{"formula": "rhombohedral CuRhO2(10-14)/tetragonal SnO2(110)", "xc": "r²SCAN+rVV10 with HSE06 band edges", "valence band step from the substrate to the film [eV]": 2.47, "conduction band step from the substrate to the film [eV]": 1.91}